- RhPtAg in P2/c, 2 + 2 superlattice: r²SCAN density 14.69 g/cm³, mean distance to the nearest neighbour 2.704 Å, lattice constant a 6.975 Å, lattice constant b 5.511 Å, lattice constant c 4.775 Å, β of the conventional cell 90.03 °
- Sc2Hf4AsP in No. 38, 1 + 1 superlattice: r²SCAN density 9.442 g/cm³, mean distance to the nearest neighbour 2.716 Å, lattice constant a 8.494 Å, lattice constant b 3.536 Å, lattice constant c 10.65 Å, mean distance from As to its 9 nearest neighbours 2.821 Å
- Y3ZrIr2Rh2 in No. 123, 4 + 4 superlattice: r²SCAN density 10.12 g/cm³, mean distance to the nearest neighbour 2.885 Å, lattice constant a 3.327 Å, lattice constant c 28.11 Å, mean distance from Rh to its 8 nearest neighbours 2.936 Å, mean distance from Ir to its 8 nearest neighbours 2.942 Å
- CoPdMn2 in R-3m: PBEsol density 9.002 g/cm³, mean distance to the nearest neighbour 2.484 Å, lattice constant a 2.707 Å, lattice constant c 24.00 Å, mean distance from Mn to its 12 nearest neighbours 2.623 Å
- La2Ni2SnSiN2 in No. 99, 1 + 1 superlattice: r²SCAN density 7.096 g/cm³, mean distance to the nearest neighbour 2.163 Å, lattice constant a 3.847 Å, lattice constant c 9.012 Å, mean distance from Si to its nearest neighbour 1.773 Å, mean distance from Sn to its nearest neighbour 2.188 Å
- Cu3In in No. 139: r²SCAN density 9.177 g/cm³, mean distance to the nearest neighbour 2.680 Å, lattice constant a 3.850 Å, lattice constant c 7.457 Å, mean distance from In to its 12 nearest neighbours 2.694 Å
- Sc2Rh4Ni2BC in P4/mmm, 2 + 2 superlattice: r²SCAN density 8.238 g/cm³, mean distance to the nearest neighbour 2.147 Å, lattice constant a 4.088 Å, lattice constant c 15.48 Å, mean distance from B to its 6 nearest neighbours 2.020 Å, mean distance from C to its 6 nearest neighbours 1.997 Å
- CuIrAl4 in No. 123, 1 + 1 superlattice: r²SCAN density 6.162 g/cm³, mean distance to the nearest neighbour 2.514 Å, lattice constant a 4.120 Å, lattice constant c 5.773 Å, mean distance from Ir to its 8 nearest neighbours 2.518 Å, mean distance from Cu to its 8 nearest neighbours 2.513 Å
- Cd3S2Se in No. 9: r²SCAN density 5.006 g/cm³, lattice constant a 7.308 Å, lattice constant c 7.304 Å, β of the conventional cell 109.4 °, mean distance from Cd to its 4 nearest neighbours 2.585 Å
- TaSbRh6 in No. 123, 2 + 2 superlattice: r²SCAN density 12.93 g/cm³, mean distance to the nearest neighbour 2.722 Å, lattice constant a 3.890 Å, lattice constant c 15.62 Å, mean distance from Ta to its 12 nearest neighbours 2.731 Å, mean distance from Sb to its 12 nearest neighbours 2.778 Å
- Ga2SbAs in P3m1, 3 + 3 superlattice: r²SCAN density 5.410 g/cm³, mean distance to the nearest neighbour 2.527 Å, lattice constant a 4.164 Å, lattice constant c 20.61 Å, mean distance from As to its 4 nearest neighbours 2.511 Å, mean distance from Sb to its 4 nearest neighbours 2.609 Å
- La2Y2GePTe2 in No. 65, 3 + 3 superlattice: r²SCAN density 5.756 g/cm³, mean distance to the nearest neighbour 3.030 Å, lattice constant a 8.719 Å, lattice constant b 12.31 Å, lattice constant c 13.14 Å, mean distance from La to its 6 nearest neighbours 3.130 Å
- Mn2CoIrPt4 in P4/mmm, 2 + 2 superlattice: PBEsol (remark: not the ground state) density 17.29 g/cm³, mean distance to the nearest neighbour 2.659 Å, lattice constant a 3.804 Å, lattice constant c 15.15 Å, mean distance from Ir to its 12 nearest neighbours 2.713 Å, mean distance from Co to its 12 nearest neighbours 2.660 Å
- LaOH in No. 216: PBEsol density 5.845 g/cm³, mean distance to the nearest neighbour 2.432 Å, lattice constant a 5.617 Å, mean distance from La to its 8 nearest neighbours 2.432 Å
- Na2TiAlTe4 in No. 164, 2 + 2 superlattice: r²SCAN density 4.874 g/cm³, mean distance to the nearest neighbour 2.921 Å, lattice constant a 4.072 Å, lattice constant c 29.95 Å, mean distance from Ti to its 6 nearest neighbours 2.848 Å, mean distance from Al to its 6 nearest neighbours 2.816 Å
- SrCaF4 in No. 129, 4 + 4 superlattice: HSE06 density 3.765 g/cm³, mean distance to the nearest neighbour 2.437 Å, lattice constant a 3.981 Å, lattice constant c 22.67 Å, mean distance from Ca to its 8 nearest neighbours 2.404 Å, mean distance from Sr to its 8 nearest neighbours 2.484 Å
- SrAgBiS3 in No. 11: HSE06 density 5.584 g/cm³, mean distance to the nearest neighbour 2.711 Å, lattice constant a 8.396 Å, lattice constant b 4.073 Å, lattice constant c 8.940 Å, β of the conventional cell 103.1 °
- Ca2Al2Ga2SnGe in No. 35, 2 + 2 superlattice: r²SCAN density 4.580 g/cm³, mean distance to the nearest neighbour 3.014 Å, lattice constant a 8.596 Å, lattice constant b 8.981 Å, lattice constant c 8.732 Å, mean distance from Ga to its 12 nearest neighbours 3.116 Å
- LaAu4In in F-43m: r²SCAN density 13.57 g/cm³, mean distance to the nearest neighbour 2.979 Å, lattice constant a 7.988 Å, mean distance from In to its 16 nearest neighbours 3.348 Å
- Zr2PdPtCu2In2 in Pmmm, 2 + 2 superlattice: r²SCAN density 10.10 g/cm³, mean distance to the nearest neighbour 2.802 Å, lattice constant a 4.552 Å, lattice constant b 4.552 Å, lattice constant c 13.35 Å, mean distance from Pd to its 8 nearest neighbours 2.816 Å
- SnAu in No. 191, 4 + 4 superlattice: r²SCAN density 11.37 g/cm³, mean distance to the nearest neighbour 2.781 Å, lattice constant a 3.054 Å, lattice constant c 22.83 Å, mean distance from Sn to its 8 nearest neighbours 3.039 Å, mean distance from Au to its 8 nearest neighbours 2.969 Å [experiment: SnAu (δ, NiAs type, P63/mmc): density 11.74 g/cm³]
- Mn2FeCo in No. 12, 2 + 2 superlattice: r²SCAN density 9.161 g/cm³, mean distance to the nearest neighbour 2.331 Å, lattice constant a 17.50 Å, lattice constant b 2.423 Å, lattice constant c 7.682 Å, β of the conventional cell 90.04 °
- Mg2LiY in P4/mmm, 2 + 2 superlattice: r²SCAN density 2.449 g/cm³, mean distance to the nearest neighbour 3.117 Å, lattice constant a 3.666 Å, lattice constant c 14.57 Å, mean distance from Y to its 8 nearest neighbours 3.291 Å, mean distance from Li to its 8 nearest neighbours 3.056 Å
- Fe2CuCo2NiCdGa in No. 115, 2 + 2 superlattice: PBEsol density 9.162 g/cm³, mean distance to the nearest neighbour 2.485 Å, lattice constant a 3.791 Å, lattice constant c 13.47 Å, mean distance from Ga to its 12 nearest neighbours 2.541 Å, mean distance from Cd to its 12 nearest neighbours 2.630 Å
- BaCoRhAsP in No. 21, 1 + 1 superlattice: r²SCAN density 6.847 g/cm³, mean distance to the nearest neighbour 2.506 Å, lattice constant a 5.512 Å, lattice constant b 12.91 Å, lattice constant c 5.522 Å, mean distance from P to its 4 nearest neighbours 2.270 Å
- Co3Cu in No. 44: PBEsol density 9.416 g/cm³, mean distance to the nearest neighbour 2.439 Å, lattice constant a 2.478 Å, lattice constant b 8.038 Å, lattice constant c 4.257 Å, mean distance from Co to its 12 nearest neighbours 2.465 Å
- HfZrTi2Te8 in No. 10, 1 + 1 superlattice: r²SCAN+D3(BJ) density 6.662 g/cm³, mean distance to the nearest neighbour 2.803 Å, lattice constant a 6.722 Å, lattice constant b 3.883 Å, lattice constant c 13.24 Å, β of the conventional cell 90.04 °
- Nb2Ir3Ru3 in No. 164, 2 + 2 superlattice: r²SCAN density 15.08 g/cm³, mean distance to the nearest neighbour 2.712 Å, lattice constant a 5.529 Å, lattice constant c 8.864 Å, mean distance from Ru to its 12 nearest neighbours 2.739 Å, mean distance from Ir to its 12 nearest neighbours 2.753 Å
- TaNbWAl in No. 99, 1 + 1 superlattice: r²SCAN density 11.94 g/cm³, mean distance to the nearest neighbour 2.795 Å, lattice constant a 3.335 Å, lattice constant c 6.058 Å, mean distance from Ta to its 14 nearest neighbours 2.987 Å, mean distance from Nb to its 14 nearest neighbours 2.988 Å
- ZrScCu2Si2 in No. 31, 2 + 2 superlattice: r²SCAN density 5.700 g/cm³, mean distance to the nearest neighbour 2.510 Å, lattice constant a 3.958 Å, lattice constant b 13.03 Å, lattice constant c 7.217 Å, mean distance from Zr to its 16 nearest neighbours 3.029 Å
- ZnSnTe2 in No. 166, 1 + 1 superlattice: r²SCAN density 6.622 g/cm³, mean distance to the nearest neighbour 2.970 Å, lattice constant a 4.262 Å, lattice constant c 21.01 Å, mean distance from Sn to its 6 nearest neighbours 3.132 Å, mean distance from Zn to its 6 nearest neighbours 2.915 Å
- AlGaN2 in P3m1, 3 + 3 superlattice: HSE06 density 4.768 g/cm³, mean distance to the nearest neighbour 1.907 Å, lattice constant a 3.143 Å, lattice constant c 15.23 Å, mean distance from Ga to its 4 nearest neighbours 1.935 Å, mean distance from Al to its 4 nearest neighbours 1.901 Å